Calculated properties

| formula | system | method | remark | harmonic frequency [1/cm] |
|---|---|---|---|---|
| α-cristobalite SiO2(101) with 4.9 single silanols per nm² | band of the O-H stretch of hydrogen-bonded OH bonded to Si (one mode per cell) at the reacting site before the step O-HfCl3* + N2H4 → O-HfCl2(NHNH2)* + HCl (earlier: HfCl4 binds at O-H and loses Cl as HCl), 1.6 nm² cell | DFT-PBEsol | such values missed their lab check in r2SCAN+rVV10 | 3441 |